First-principles data

the transition state of the gas-phase protolysis Rh(CH2CHCHCH2)Cp + PH3 → Rh(CH2CHCHCH2)(PH2) + CpH, singlet path by ωB97X-D3(BJ) → absolute value of the imaginary frequency 1223 1/cm, q_Hirshfeld (first reactant fragment) 0.01 e
monoclinic ZrO2 (#14), O-Hf pair (O(i)–Hf(Zr)), charge +1, spin 1/2, about C1 symmetry, nucleus: Zr with 8 O at 2.07 to 2.58 Å, 2.58 Å from the atom with the most spin by r2SCAN on HSE06 geometries (remark: this charge is never the stable one) → C_Q(⁹¹Zr) -26.3 MHz, site spin magnetisation (Voronoi-cell integration) -0.004 electrons
N2H4* dissociation to 2 NH2* on Mo(321) pre-covered with 10.8 F atoms/nm², supercell area of 1.11 nm² by rev-vdW-DF2 (remark: this method missed its lab check on clean surfaces' barriers; any barrier to entering the layer is left out) → energy of the activated complex relative to the reactant in the gas phase -0.63 eV
cubic diamond (C), interstitial C (C(i)), charge +1, D2 but nearly D2d symmetry, local vibrational mode: the 2nd highest of 2 by r2SCAN → wave number within the harmonic approximation 1524 1/cm, harmonic frequency with ¹³C substituted for ¹²C at the defect C atom 1496 1/cm